First-principles data

Ir (space group Fm3̄m), step along [1-12] on the (110) surface, unreconstructed, one layer high by RPBE on rescaled PBEsol geometries (remark: the same calculation in r2SCAN+rVV10 missed its lab check; not converged with the slab's thickness or the k-mesh) => step formation energy β per unit length extrapolated to infinite terrace width from 4.4–13.3 Å wide terraces 33.9 meV/Å